With HSE06, we obtain for a C dangling bond (backed by three Si, a C adatom over a second-layer C) near the interface of nitrided SiO2 on the polar faces of 4H-SiC (0.5 Å into the amorphous SiO2 from interface 1, the Si face, (0001), of 4H-SiC against nitrided SiO2, total charge +1, reaction: C-H + H in a bond of the channel → bare C + H2) (remark: one path at one site in one model; the bonds that change differ from those named; an end point may not be fully relaxed; more than one step, with one saddle converged; this method missed its lab check) an energy barrier from the initial state to the transition state of 1.29 eV. With RPBE, we obtain for O-vacancy defect near the interface between SiO<sub>2</sub> and Si(001) (5.9 Å into the amorphous SiO2 from interface 1, total charge 0, reaction: Si-Si + HF → Si-F + H-Si) (remark: one path at one site in one model; not checked against measurements) an energy barrier from the initial state to the transition state of 0.60 eV, a reverse activation energy of 2.33 eV and a total-energy change from initial to final state of -1.73 eV.